When the (010) surface of VTaO4 (P21/c) (4.7 Å film) is calculated with r2SCAN, the maximum site-projected spin moment is 1.591 μB.

We ran r²SCAN+rVV10 on CaSn2P2 (R-3m) and found that its calculated energy band gap is 0.00 eV.

We ran LDA on K3InBr4 (I4/mmm) and found that its electron effective mass m* is 0.45 m_0.

We ran HSE06 on a tetragonal Hf2NiSi2(100) slab (P4/mbm, No. 127) (film 12.3 angstroms in thickness) and found that its work function is 3.65 eV.